{"compound": "Li3AlGa2O6", "space_group": "C2/m", "method": "PBEsol", "K_0 [GPa]": 138}
{"compound": "BiSb3Te6", "space_group": "Pm", "method": "MACE-MPA-0+D3(BJ) (machine-learned potential)", "K_0 [GPa]": 38, "experimental value": "Bi0.5Sb1.5Te3 (alloy, R-3m): bulk modulus = 43.7 GPa (initial sample before powdering, 4 mass% excess Te, ultrasonic)"}
{"compound": "SnSi2CGe2", "space_group": "P3m1", "method": "PBEsol", "K_0 [GPa]": 90}
{"compound": "InGaAlAs3", "space_group": "Imm2", "method": "PBEsol", "K_0 [GPa]": 66}
{"compound": "orthorhombic ordered GaAs0.5Sb0.5", "space_group": "No. 26", "method": "PBE", "K_0 [GPa]": 51}
{"compound": "tetragonal Ta8B3C", "space_group": "No. 89", "method": "MACE-MPA-0 (machine-learned potential)", "K_0 [GPa]": 262}
{"compound": "HgPb3S4", "space_group": "Pm-3m", "method": "PET-OMat-S (machine-learned potential)", "K_0 [GPa]": 55}
{"compound": "CdInAlO4", "space_group": "R3m", "method": "SevenNet-0+D3(BJ) (machine-learned potential)", "K_0 [GPa]": 154}
{"compound": "monoclinic ordered InGaMg0.5Cd0.5O4", "space_group": "No. 8", "method": "MACE-MPA-0 (machine-learned potential)", "K_0 [GPa]": 138}
{"compound": "tetragonal Fe2Co3Al", "space_group": "No. 123", "method": "PET-OMat-S (machine-learned potential)", "K_0 [GPa]": 170}
{"compound": "monoclinic ordered Sb2Te0.75Se0.5S1.75", "space_group": "No. 6", "method": "PET-MAD-S 1.6+D3(BJ) (machine-learned potential)", "K_0 [GPa]": 24}
{"compound": "cubic Cs2PbGeCl6", "space_group": "No. 225", "method": "SevenNet-0+D3(BJ) (machine-learned potential)", "K_0 [GPa]": 27}